First-principles data

hybrid DFT (HSE06) predicts that substitutional As on the S site (As_S) (site 2 of 5) in KB₃S₅ (space group #1) (1 of 20 replaced) has a theoretical width of the largest electronic gap close to E_F of 1.770 eV, a theoretical energy of the lowest unoccupied state relative to the highest occupied state of 1.770 eV, a total magnetization of the cell of 1 Bohr magnetons and a maximum atom-resolved spin moment of 0.369 Bohr magnetons. DFT (LDA) predicts that substitutional Cd on the Cu site (Cd_Cu) in chalcopyrite CuBSe₂ (1 of 10 replaced) has a theoretical width of the largest electronic gap close to E_F of 1.366 eV and a theoretical energy of the lowest unoccupied state relative to the highest occupied state of 0.000 eV. hybrid DFT (HSE06) predicts that Ca₂BiSbO₆ (space group #148) has a theoretical width of the largest electronic gap close to E_F of 3.759 eV and a theoretical energy of the lowest unoccupied state relative to the highest occupied state of 3.759 eV. OFR2 predicts that ZrSnSe₄ (space group #36) has a theoretical width of the largest electronic gap close to E_F of 0.587 eV and a theoretical energy of the lowest unoccupied state relative to the highest occupied state of 0.587 eV. TM predicts that substitutional S on the I site (S_I) (next to 1 Li and 2 Sc) in LiScI₄ (space group #12) (1 of 24 replaced) has a theoretical width of the largest electronic gap close to E_F of 1.493 eV and a theoretical energy of the lowest unoccupied state relative to the highest occupied state of 0.000 eV. HLE17 predicts that Se substituting for S (site 8 of 8) in HfZr2TiS8 (space group P1) (1 in 16) has a theoretical width of the largest electronic gap close to E_F of 0.661 eV and a theoretical energy of the lowest unoccupied state relative to the highest occupied state of 0.661 eV. sX-LDA gives γ-Si₃N₄ (space group #227) a theoretical width of the largest electronic gap close to E_F of 4.381 eV and a theoretical energy of the lowest unoccupied state relative to the highest occupied state of 4.381 eV. Experimentally, it has a band gap of 5.05 eV (γ, spinel, direct). SCAN predicts that Y substituting for Ba in Ba2LaTaO6 (space group R-3) (25% Y) has a theoretical width of the largest electronic gap close to E_F of 3.916 eV and a theoretical energy of the lowest unoccupied state relative to the highest occupied state of 0.000 eV. DD-PBE0 gives Ti substituting for Ga in chalcopyrite CuGaS2 (space group I-42d) (6.25% Ti) a theoretical width of the largest electronic gap close to E_F of 1.648 eV, a theoretical energy of the lowest unoccupied state relative to the highest occupied state of 1.648 eV, a total magnetization of the cell of 1 Bohr magnetons and a maximum atom-resolved spin moment of 0.798 Bohr magnetons. In the lab, undoped CuGaS2 (chalcopyrite, I-42d) shows a band gap of 2.43 eV (300 K). DFT (LDA) gives substitutional Cs on the Ba site (Cs_Ba) in BaYCuSe₃ (space group #63) (1 of 6 replaced) a theoretical width of the largest electronic gap close to E_F of 1.027 eV and a theoretical energy of the lowest unoccupied state relative to the highest occupied state of 0.000 eV. mBEEF predicts that substitutional Fe on the Ge site (Fe_Ge) in ilmenite-type ZnGeO₃ (1 of 8 replaced) (remark: doubtful) has a theoretical width of the largest electronic gap close to E_F of 1.011 eV. DFT (LDA) gives a neutral I vacancy (V_I) (site 3 of 3) in Na₄LiI₅ (space group #166) (30-atom host supercell) (remark: doubtful: the moment doesn't fit the electron count, so bands are partly filled on this k-mesh) a theoretical width of the largest electronic gap close to E_F of 2.593 eV and a theoretical energy of the lowest unoccupied state relative to the highest occupied state of 0.000 eV. hybrid DFT (HSE06) gives a neutral S vacancy (V_S) (site 2 of 2) in Zn₇S₃Te₄ (space group #44) (28-atom host supercell) a theoretical width of the largest electronic gap close to E_F of 1.660 eV and a theoretical energy of the lowest unoccupied state relative to the highest occupied state of 1.660 eV. hybrid DFT (HSE06) predicts that a neutral Mg vacancy (V_Mg) in MgPb₂SSe₂ (space group #156) (24-atom host supercell) has a theoretical width of the largest electronic gap close to E_F of 0.508 eV and a theoretical energy of the lowest unoccupied state relative to the highest occupied state of 0.132 eV. HSE12 gives substitutional Cr on the Al site (Cr_Al) in chalcopyrite AgAlTe₂ (1 of 10 replaced) a theoretical width of the largest electronic gap close to E_F of 1.355 eV, a total magnetization of the cell of 3 Bohr magnetons and a maximum atom-resolved spin moment of 3.657 Bohr magnetons. Experimentally, undoped AgAlTe2 (I-42d) has a band gap of 2.27 eV. rVV10 predicts that W substituting for Si in orthorhombic SiSe2 (space group Ibam) (1 in 16) has a theoretical width of the largest electronic gap close to E_F of 0.837 eV and a theoretical energy of the lowest unoccupied state relative to the highest occupied state of 0.487 eV. As measured, undoped SiSe2 (phase not stated) has a band gap of 2.4 eV.